Computed values

According to DFT-PBEsol, Ge3Ni2PdTaTi2 (Amm2, no. 38) (biaxially strained by +0.75% in the (001) plane) has an atomic volume of 14.3 Å³ per atom.
At the PET-OMAD-S (machine-learned potential) level, Ge5N8Si (I-4, no. 82) (biaxially strained by -1% in the (001) plane) shows an atomic volume of 10.9 Å³ per atom.
According to DFT-PBE, MoTiTe4 (P-3m1) has a DOS within ~0.2 eV of EF of 0.488 states/eV per atom.
At the PBEsol+D3(BJ) level, AsGa2P (P3m1, no. 156) shows an atomic volume of 21.1 Å³ per atom.